Calculated properties

SnSi3 (space group Pmma), +4.5% uniaxial strain along [010], other dimensions held by DFT (PBE) (remark: doubtful) => ΔE vs. the undeformed cell 16.09 meV/atom
cubic C4 Si1 Sn3 (space group No. 215), (001)-plane biaxial strain: +1% by RPBE (remark: doubtful: the k-points may have missed a band edge, or a crossing of bands) => conduction-band effective mass 0.38 mₑ